Formula & Symmetry & System & Functional & Remark & Result \\
\hline
strontium aluminum phosphide Sr3Al2P4 & C2/c, no. 15 & (101) facet, top layer Al, then P & DFT (r2SCAN) & - & calculated gap at face 1.63 eV \\
minrecordite (CaZn(CO3)2) & - & chlorine-for-oxygen substitution (ClO), under the most favorable growth conditions for the defect & r²SCAN with HSE06 band edges & - & formation energy with Fermi level at valence band top (charge +1) -0.19 eV; formation energy with Fermi level at valence band top (charge 0) 3.80 eV; formation energy with Fermi level at valence band top (charge -1) 7.80 eV \\
CaInF5 & C2/c & Mg on In's site, in the growth that favours it most & r²SCAN with HSE06 band edges & further charges may be stable & formation energy with Fermi level in mid gap -0.03 eV \\
Zn2(SeO3)Cl2 & P21/c, no. 14 & - & r²SCAN+rVV10 & - & exfoliation energy 14.2 meV/Å²; exfoliation energy 34 meV/atom; layer ionisation energy 7.79 eV; layer electron affinity 3.07 eV; layer thickness between outermost nuclei 5.86 Å \\
Sr5Mo2N7 & P-1 & (111) surface, ending in Sr over Sr and N, from the bulk band edges & hybrid DFT (HSE06) & The ionisation energy lies outside the usual range, so it may be wrong & ionization potential 2.0 eV \\
SrP15 & P-1 & (1-10) surface, ending in P over 2 P (out of 5 P), 2 P, P, 3 P (out of 5 P) and 3 P & r²SCAN+rVV10 & - & tensile surface stress averaged over directions 0.0 N/m \\
AgGaTeSe & Cc & Ga on Ag's site & r²SCAN+rVV10 with HSE06 band edges & further charges may be stable & zero phonon line (hole capture at charge 0) 0.68 eV; relaxation energy (hole capture at charge 0) 0.57 eV \\
barium platinum zirconium oxide Ba2PtZrO6 & Fm-3m, no. 225 & lanthanum-for-barium substitution (LaBa) & r²SCAN with HSE06 band edges & further charges may be stable & unpaired electrons (charge +1) 0.00; unpaired electrons (charge 0) 1 \\
ordered Hf0.5Zr0.5O2 & Pc, no. 7 & nitrogen–lanthanum complex (NO–LaZr), modeled as an ordered alloy & hybrid DFT (HSE06) & - & net spin moment (charge +2) 0 μB; net spin moment (charge +1) 1 μB; net spin moment (charge 0) 0 μB; net spin moment (charge -2) 0 μB \\
ScRh2Al & Fm-3m & (100) surface, ending in 2 Rh over ScAl and, on the other side, ending in ScAl over 2 Rh & DFT (r2SCAN) & - & mean surface energy 2.50 J/m²; mean tensile surface stress averaged over directions 2.3 N/m \\
calcium platinum tin oxide Ca2PtSnO6 & P21/c, no. 14 & fluorine-for-oxygen substitution (FO), Wyckoff position 4e at (0.14, 0.2, 0.45) & r²SCAN with HSE06 band edges & further charges may be stable & transition level above valence band (+1/0) 1.94 eV; transition level below conduction band (+1/0) 0.81 eV \\
bismuth indium oxide Bi3InO6 & R-3, no. 148 & (21-34) facet, top layer O, then O and Bi2O & DFT (r2SCAN) & - & outer atoms move out from slab middle (O) -1.05 Å \\